Computed values

r²SCAN+rVV10 run on rock-salt tin monophosphide finished: density = 5.87 g/cm³, energy above competing phases = 23 meV/atom, cohesive energy = 3.55 eV/atom, states at Fermi level = 0.30 per eV per atom; vs experimental value: density 5.86 g/cm³ (NaCl type, high-pressure phase quenched to ambient, powder X-ray diffraction)
r2SCAN run on CsAg2F5 (C2/c) finished: density = 4.97 g/cm³, energy above competing phases = 34 meV/atom, cohesive energy = 3.12 eV/atom
r2SCAN run on Mn3Te4 (P-43m) finished: density = 4.93 g/cm³, energy above competing phases = 150 meV/atom, cohesive energy = 3.05 eV/atom, states at Fermi level = 0.43 per eV per atom
r2SCAN run on beta-tricalcium dinitride finished: density = 2.72 g/cm³, energy above competing phases = 17 meV/atom, cohesive energy = 4.10 eV/atom; vs experimental value: Ca3N2 (β, pseudohexagonal): density 2.67 g/cm³ (theoretical (X-ray) density)
r²SCAN+rVV10 run on ZrSi₂S₆ (P-3m1, #164) finished: density = 3.00 g/cm³, energy above competing phases = 157 meV/atom, cohesive energy = 4.73 eV/atom
r2SCAN run on CoAgGe (P21/c) finished: density = 8.93 g/cm³, energy above competing phases = 78 meV/atom, cohesive energy = 3.82 eV/atom, states at Fermi level = 0.21 per eV per atom
PBEsol run on strontium tin arsenide (SrSn₂As₂) (R-3m, #166) finished: density = 5.82 g/cm³, energy above competing phases = -46 meV/atom, states at Fermi level = 0.05 per eV per atom
r²SCAN+rVV10 run on magnesium carbide (MgC) (P2₁/m, #11) finished: density = 1.96 g/cm³, energy above competing phases = 50 meV/atom, cohesive energy = 4.71 eV/atom, states at Fermi level = 0.20 per eV per atom
r²SCAN+U run on nickel tungsten oxide (Ni₂WO₆) (C2/c, #15) finished: density = 6.17 g/cm³, energy above competing phases = 256 meV/atom, states at Fermi level = 0.13 per eV per atom
r2SCAN run on palladium telluride (Pd₃Te) (I-4, #82) finished: density = 10.66 g/cm³, energy above competing phases = 35 meV/atom, cohesive energy = 3.88 eV/atom, states at Fermi level = 0.35 per eV per atom
rev-vdW-DF2 run on elemental sulfur (S) (P2₁2₁2, #18) finished: density = 2.05 g/cm³; vs experimental value: S (S8 molecular solid, Fddd): density 2.07 g/cm³ (298 K)
r²SCAN+rVV10 run on copper tantalum selenide (Cu₂Ta₂Se₅) (P2₁, #4) finished: density = 7.48 g/cm³, energy above competing phases = 36 meV/atom, cohesive energy = 4.96 eV/atom, states at Fermi level = 0.20 per eV per atom
r2SCAN run on W2MoN5 (P31m) finished: density = 10.57 g/cm³, cohesive energy = 6.15 eV/atom, states at Fermi level = 0.08 per eV per atom
r2SCAN run on Y₆O₈(O₂) (P-3m1, #164) finished: density = 5.31 g/cm³, energy above competing phases = 83 meV/atom, cohesive energy = 6.87 eV/atom
r2SCAN run on manganese gallium boride (MnGaB) (Pmmm, #47) finished: density = 6.34 g/cm³, energy above competing phases = 86 meV/atom, states at Fermi level = 0.39 per eV per atom
r²SCAN+rVV10 run on Si₂Bi₂Se (P2/m, #10) finished: density = 6.66 g/cm³, energy above competing phases = 59 meV/atom, cohesive energy = 3.59 eV/atom, states at Fermi level = 0.08 per eV per atom
r2SCAN run on Ti2WCo9 (P-3m1) finished: density = 9.83 g/cm³, energy above competing phases = 80 meV/atom, cohesive energy = 5.05 eV/atom, states at Fermi level = 0.80 per eV per atom
r2SCAN run on CoPdGa (Pnma) finished: density = 9.63 g/cm³, energy above competing phases = 180 meV/atom, cohesive energy = 4.15 eV/atom, states at Fermi level = 0.37 per eV per atom
r²SCAN+rVV10 run on manganese mononitride (MnN) (P6₃/mmc, #194) finished: density = 6.24 g/cm³, energy above competing phases = 234 meV/atom, cohesive energy = 4.56 eV/atom, states at Fermi level = 0.18 per eV per atom
r²SCAN+rVV10 run on AgHg2AlSe4 (I-42m) finished: density = 6.66 g/cm³, energy above competing phases = 17 meV/atom, cohesive energy = 2.87 eV/atom
r2SCAN run on Ca-Mo-Cu compound Ca₂MoCu (Pmma, #51) finished: density = 3.99 g/cm³, energy above competing phases = 395 meV/atom, cohesive energy = 3.09 eV/atom, states at Fermi level = 0.54 per eV per atom
r2SCAN run on ZrAg3Si (C2/m) finished: density = 8.40 g/cm³, energy above competing phases = 40 meV/atom, cohesive energy = 4.15 eV/atom, states at Fermi level = 0.30 per eV per atom
r2SCAN run on cobalt rhodium silicide (Co₃RhSi₂) (P-3m1, #164) finished: density = 8.15 g/cm³, energy above competing phases = 59 meV/atom, cohesive energy = 5.22 eV/atom, states at Fermi level = 0.29 per eV per atom
r2SCAN run on silver aluminum titanium oxide (AgAlTi₂O₆) (Pnma, #62) finished: density = 5.10 g/cm³, energy above competing phases = 108 meV/atom, cohesive energy = 6.05 eV/atom